Calculated properties

Compound	Symmetry	Functional	Result
orthorhombic Ca₈In₂SiN₄	#72	r2SCAN meta-GGA	electron mass parallel to the b-axis 0.80 m_0; m_e*[001] 0.98 m_0; electron effective mass along the a axis 1.1 m_0
tetragonal InSb₂Te	#123	r²SCAN+rVV10	centroid of the occupied Sb 5p PDOS (E_F = 0) -3.18 eV; n(Te 5s) per atom summed over filled states 1.7; centroid of the occupied Te 5s PDOS (E_F = 0) -11.72 eV; n(Te 5p) per atom summed over filled states 4.2; centroid of the occupied Te 5p PDOS (E_F = 0) -3.40 eV
orthorhombic Cs₃Pt₂O₄	#63	r2SCAN meta-GGA	Weiss constant θ -33 K
tetragonal MoPd₂Au	#123	r2SCAN meta-GGA	ΔE_f -0.1 eV atom⁻¹